crystal & case & method & remark & result \\
\hline
product state of O-H* + RuCpEt(CO)2 → O-Ru(C₅H₅)(CO)₂* + C₂H₆ on amorphous TiO₂ with 4.1 OH per nm² & H2 adsorbed, 1.46 nm² cell & transition-state theory on r²SCAN+rVV10 & not checked against measurements; one patch of a glass that a learned potential made & log10 of the rate constant of molecular desorption in s⁻¹ (450 °C) 13.2 \\
(101)-oriented α-cristobalite SiO₂ capped with 4.9 NH₂ per nm² of surface & reaction N-H* + HfCp(NMe2)3 → N-Hf(C5H5)(NMe2)2* + HNMe2 (HfCp(NMe2)3 = (cyclopentadienyl)tris(dimethylamido)hafnium), 1.63 nm² cell, gas at 10 Pa & transition-state theory on HSE06-D3(BJ)//r²SCAN+rVV10 & r2SCAN+rVV10 missed its lab check on sticking probabilities; the slab has a lower form; the surface is metastable, as it has a lower form & Arrhenius activation energy of the reaction from the adsorbed state (250 °C) 0.48 eV; log10 of the rate constant of the reaction from the adsorbed state in s⁻¹ (250 °C) 6.2; log10 of the reverse rate constant in s⁻¹ (250 °C) 9.4; log10 of the reaction probability per collision (250 °C) -4.6 \\
clean Co(0001) surface & reaction Si(nPr)(OMe)3 → Si(nPr)(OMe)2* + OMe* (Si(nPr)(OMe)3 = trimethoxy(propyl)silane), 1.47 nm² cell, gas at 10 Pa & transition-state theory on r²SCAN+rVV10 & this method missed its lab check on sticking probabilities; a higher saddle may lie on the way; a lower path may exist; the product can fall back, so it assumes a further step that takes 1 s & log10 of the net rate per site in s⁻¹, ignoring competing reactions (150 °C) 0.8; log10 of the net rate per site in s⁻¹, ignoring competing reactions (250 °C) -1.3; log10 of the net rate per site in s⁻¹, ignoring competing reactions (350 °C) -3.6; log10 of the net rate per site in s⁻¹, ignoring competing reactions (450 °C) -5.3 \\
clean (100)-oriented TiN surface & reaction C5H9O2* + H2 → tBuCOOH + H* at a full inhibitor layer of pivalic acid (bound by tBuCOOH → C5H9O2* + ½ H2; 3.9 per nm²), 1.78 nm² cell & r²SCAN+rVV10 & this method missed its lab check on layers' densities and losses; a higher saddle may lie on the way; the reference surface relaxed to a lower form & activation barrier (from the adsorbed state) 1.90 eV; transition-state energy (relative to the separated reactants) 1.68 eV \\
Mo(cht)(CO)₂*-decorated amorphous Ta₂O₅ (4.7 OH per nm²), made by Mo(cht)(CO)₃ → Mo(cht)(CO)₂* + CO & reaction Mo(cht)(CO)2* + H2 → MoH(CO)2(cht·H)* (with further changes of bonds), 1.27 nm² cell & HSE06-D3(BJ)//r²SCAN+rVV10 & not checked against measurements; a higher saddle may lie on the way; one patch of a glass that a learned potential made; other bonds change too; the slab has a lower form & activation barrier (from the adsorbed state) 1.52 eV; transition-state energy (relative to the separated reactants) 1.37 eV \\
bare Ru(10-10) & bis(ethylcyclopentadienyl)ruthenium adsorbed on a full inhibitor layer of aniline (bound by aniline → C6H6N* + ½ H2; 3.3 per nm²), less one molecule per cell,, 0.92 nm² cell & optB88-vdW//r²SCAN+rVV10 & not checked against measurements; crowded by its periodic images; its electronic state is in doubt; r2SCAN+rVV10's magnetism here may be an artefact & molecular adsorption energy (negative if bound) -1.42 eV \\
clean W(110) surface & tetrakis(dimethylamido)hafnium adsorbed on a full inhibitor layer of phenylphosphonic acid (bound by PhPO3H2 → PC6H6O3* + ½ H2; 2.0 per nm²), less one molecule per cell,, 1.48 nm² cell & transition-state theory on r²SCAN+rVV10 & not checked against measurements; with estimated vibrations & Arrhenius activation energy of molecular desorption (250 °C) 2.68 eV; log10 of the prefactor of molecular desorption in s⁻¹ (250 °C) 23.7; log10 of the rate constant of molecular desorption in s⁻¹ (150 °C) -8.2; log10 of the rate constant of molecular desorption in s⁻¹ (250 °C) -2.1; log10 of the rate constant of molecular desorption in s⁻¹ (350 °C) 2.0 \\
clean Cu(111) surface & reaction AlEt3 → C6H14Al* + H* (by C-H scission; AlEt3 = triethylaluminium) at a full inhibitor layer of aniline (bound by aniline → C6H6N* + ½ H2; 5.4 per nm²), less one molecule per cell,, 1.48 nm² cell, gas at 10 Pa & transition-state theory on rev-vdW-DF2//r²SCAN+rVV10 & not checked against measurements; assumes that the H is carried off; with estimated vibrations & log10 of the net rate per site in s⁻¹, ignoring competing reactions (150 °C) -7.6; log10 of the net rate per site in s⁻¹, ignoring competing reactions (250 °C) -6.3; log10 of the net rate per site in s⁻¹, ignoring competing reactions (350 °C) -5.5 \\
bare C54-phase TiSi₂(001) & reaction Hf(NMe2)4 → C8H23HfN4* + H* (by C-H scission; Hf(NMe2)4 = tetrakis(dimethylamido)hafnium) at a full inhibitor layer of butanethiol (bound by BuSH → C4H9S* + H*; 5.1 per nm²), less one molecule per cell,, 1.57 nm² cell, gas at 10 Pa & transition-state theory on r²SCAN+rVV10 & not checked against measurements; an unconfirmed saddle; the slab has a lower form; with estimated vibrations & log10 of the rate constant of the reaction from the adsorbed state in s⁻¹ (250 °C) -12.3 \\
clean Rh(111) surface & reaction SiMe3(NMe2) → SiMe3* + NMe2* (SiMe3(NMe2) = (dimethylamino)trimethylsilane), 0.99 nm² cell & r²SCAN+rVV10 & not checked against measurements; r2SCAN+rVV10's magnetism here may be an artefact & reaction energy (from the separated reactants to the adsorbed products) -1.86 eV \\
hydroxyl-covered hexagonal La₂O₃(0001) (OH coverage 10.0 nm⁻²) & reaction [C4H9S]* + Ru(tmm)(CO)3 → [C4H9S]Ru(tmm)(CO)2* + CO (Ru(tmm)(CO)3 = tricarbonyl(trimethylenemethane)ruthenium) at a full inhibitor layer of butanethiol (bound by BuSH + OH* → C4H9S* + H2O; 5.8 per nm²), less one molecule per cell,, 1.20 nm² cell & ωB97M-V//r²SCAN+rVV10 & not checked against measurements; other bonds change too; the slab has a lower form; the surface has many forms, and lower ones may exist & reaction energy (from the separated reactants to the adsorbed products) 1.53 eV; reaction energy (from the separated reactants to the separated products) 1.57 eV \\
a-Si₃N₄ surface bearing 4.3 NH₂ groups and 4.3 NH groups per nm² & reaction N-H* + Co(iPr-amd)2 → N-Co(iPr-amd)* + HiPr-amd (Co(iPr-amd)2 = bis(N,N'-diisopropylacetamidinato)cobalt), 2.33 nm² cell, gas at 10 Pa & transition-state theory on HSE06-D3(BJ)//r²SCAN+rVV10 & not checked against measurements; its edge-sharing tetrahedra may be unusually reactive; one patch of a glass that a learned potential made; the slab has a lower form & Arrhenius activation energy of desorption of the gaseous product (250 °C) 0.89 eV; log10 of the rate constant of desorption of the gaseous product in s⁻¹ (250 °C) 10.8 \\
bare Mo(110) & MoCl5 adsorbed on a full inhibitor layer of benzoic acid (bound by PhCOOH → C7H5O2* + ½ H2; 2.0 per nm²), 1.54 nm² cell & transition-state theory on rev-vdW-DF2//r²SCAN+rVV10 & not checked against measurements; with estimated vibrations & Arrhenius activation energy of molecular desorption (400 °C) 1.81 eV; log10 of the rate constant of molecular desorption in s⁻¹ (250 °C) 0.5; log10 of the rate constant of molecular desorption in s⁻¹ (400 °C) 4.5; log10 of the rate constant of molecular desorption in s⁻¹ (550 °C) 6.9 \\
hydroxylated monoclinic ZrO2(-111), with 4.5 bridging OH per nm², carrying the product of O-H* + Ru(EtCp)(NC4H4) → O-Ru(EtCp)* + pyrrole & reaction Ru(EtCp)* + H2 → RuH(EtCp)* + H* (with that H on an atom that held the fragment), 1.33 nm² cell & rev-vdW-DF2//r²SCAN+rVV10 & not checked against measurements; a barrierless path may exist; the precursor's own reaction is doubtful & transition-state energy (relative to the separated reactants) 0.50 eV \\
Si0.5Ge0.5(100), with OH on each dimer's Si and H on its Ge, on alternate sides of the row & reaction Ge-H* + Ru(EtCp)2 → Ge-Ru(EtCp)* + EtCpH (Ru(EtCp)2 = bis(ethylcyclopentadienyl)ruthenium), 1.22 nm² cell & optB88-vdW//r²SCAN+rVV10 & not checked against measurements; one random arrangement of the alloy & reaction energy (from the separated reactants to the adsorbed products) -0.49 eV; reaction energy (from the separated reactants to the separated products) 1.32 eV; desorption energy of the gaseous product 1.80 eV \\
amorphous HfO2 with 6.7 F per nm² & reaction Ru(tmm)(CO)3 → Ru(tmm)(CO)2* + CO (Ru(tmm)(CO)3 = tricarbonyl(trimethylenemethane)ruthenium) at a full inhibitor layer of butanethiol (bound by BuSH + F* → C4H9S* + HF; 4.2 per nm²), less one molecule per cell,, 1.19 nm² cell & r²SCAN+rVV10 & not checked against measurements; one patch of a glass that a learned potential made; the slab has a lower form & transition-state energy (relative to the separated reactants) 1.14 eV; activation barrier (from the adsorbed state) 1.92 eV; shift of the transition-state energy by the inhibitor (inhibited less uninhibited surface, each at its best site) 0.51 eV; reaction energy (from the separated reactants to the adsorbed products) 0.96 eV; reaction energy (from the separated reactants to the separated products) 0.97 eV \\
Si(100)-(2×1), with one OH and one H on each dimer, and every OH on the same side of the row & (cyclopentadienyl)tris(dimethylamido)hafnium adsorbed, 1.18 nm² cell & r²SCAN+rVV10 & - & change in the cell's dipole moment on adsorption (positive if its positive end points outward) 0.49 e Å; zero-point correction to the adsorption energy 0.08 eV; harmonic entropy of adsorption (250 °C, 1 bar) -244 J/(mol K) \\
hydroxylated wurtzite ZnO(0001), with 5.6 bridging OH per nm² & reaction O-[C3H9Si]* + HfCl4 → O-HfCl3* + [C3H9Si]Cl at a full inhibitor layer of (dimethylamino)trimethylsilane (bound by SiMe3(NMe2) + H* → SiC3H9* + C2H7N; 2.8 per nm²), 1.44 nm² cell, gas at 10 Pa & transition-state theory on r²SCAN+rVV10 & not checked against measurements; from a constrained structure, not a true saddle; the polar slab has an unscreened field; the top may be a constrained point on the way into the layer; with estimated vibrations & Arrhenius activation energy of the reaction from the adsorbed state (250 °C) 0.47 eV; log10 of the prefactor of the reaction from the adsorbed state in s⁻¹ (250 °C) 12.1; log10 of the rate constant of the reaction from the adsorbed state in s⁻¹ (250 °C) 7.6; log10 of the reaction probability per collision (250 °C) -6.8 \\
clean Pt(111) surface & MoCl5 adsorbed on a full inhibitor layer of pyridine (bound by pyridine → C5H4N* + ½ H2; 4.2 per nm²), 1.67 nm² cell & rev-vdW-DF2//r²SCAN+rVV10 & not checked against measurements; the adsorbed precursor is ionized, so this holds only at about one per cell & molecular adsorption energy (negative if bound) -1.85 eV \\
AlN(0001), with NH2 on three in four of the top Al atoms and NH3 on the rest, carrying the product of N-H* + MoO2Br2 → N-MoO2Br* + HBr & H2 adsorbed, 1.00 nm² cell, gas at 10 Pa & transition-state theory on optB88-vdW//r²SCAN+rVV10 & not checked against measurements; the polar slab has an unscreened field; the precursor's own reaction is doubtful & log10 of the equilibrium fractional coverage by the intact molecule, ignoring reactions (250 °C) -7.3 \\
bare W₂N(001) with the tetragonal β-Mo₂N structure & HfCl4 adsorbed on a full inhibitor layer of (dimethylamino)trimethylsilane (bound by SiMe3(NMe2) → SiC5H14N* + ½ H2; 2.0 per nm²), 1.46 nm² cell & r²SCAN+rVV10 & its electronic state is in doubt; the slab has a lower form & shortest distance from the molecule's Cl to the surface's W 2.48 Å \\
bare Mo(110) versus amorphous HfO2 with 6.7 OH per nm² & initial uptake of Mo(CO)6 with no inhibitor, precursor at 10 Pa & transition-state theory on optB88-vdW//r²SCAN+rVV10 (no better than guessing on published processes) & r2SCAN+rVV10 missed its lab check on sticking probabilities; first steps on ideal surfaces, not a film's selectivity; one patch of a glass that a learned potential made; this approach missed its lab check on selectivity; uptake on Mo(110) may be too high & log10 of the uptake rate on Mo(110) over that on HfO2 (150 °C) 8.3; log10 of the uptake rate on Mo(110) over that on HfO2 (250 °C) 7.5; log10 of the uptake rate on Mo(110) over that on HfO2 (350 °C) 6.9 \\
a-InGaZnO₄ (6.9 OH/nm²) & reaction O-H* + Hf(NEtMe)4 → O-Hf(NEtMe)3* + HNEtMe (Hf(NEtMe)4 = tetrakis(ethylmethylamido)hafnium), 2.33 nm² cell & HSE06-D3(BJ)//r²SCAN+rVV10 & r2SCAN+rVV10 missed its lab check on barriers; includes a rearrangement of the surface; one patch of a glass that a learned potential made; other bonds change too; the adsorbed molecule has a nearly broken bond; the slab has a lower form & activation barrier (from the adsorbed state) 0.11 eV \\
amorphous MoO₃ with an OH density of 4.1 nm⁻², as a model of native Mo oxide & reaction C6H11O* + H2 → C6H12O + H* at a full inhibitor layer of 3-hexyne (bound by hexyne + H* → C6H11*; 2.7 per nm²), 1.46 nm² cell, gas at 10 Pa & transition-state theory on HSE06-D3(BJ)//r²SCAN+rVV10 & r2SCAN+rVV10 missed its lab check on layers' densities and losses; one patch of a glass that a learned potential made; with estimated vibrations & log10 of the rate constant of the reaction from the adsorbed state in s⁻¹ (250 °C) -10.6 \\
a-Al₂O₃ (7.2 OH/nm²) & reaction [C8H18O3P]H* + MoCl5 → [C8H18O3P]MoCl4* + HCl at a full inhibitor layer of octylphosphonic acid (bound by OctPO3H2 → OctPO3H2*; 4.5 per nm²), 1.11 nm² cell, gas at 10 Pa & transition-state theory on optB88-vdW//r²SCAN+rVV10 & not checked against measurements; from a constrained structure, not a true saddle; one patch of a glass that a learned potential made; the reference layer relaxed to a lower form; the slab has a lower form; with estimated vibrations & Arrhenius activation energy of the reaction from the adsorbed state (400 °C) 2.65 eV; log10 of the rate constant of the reaction from the adsorbed state in s⁻¹ (400 °C) -9.5; log10 of the reaction probability per collision (400 °C) -22.5 \\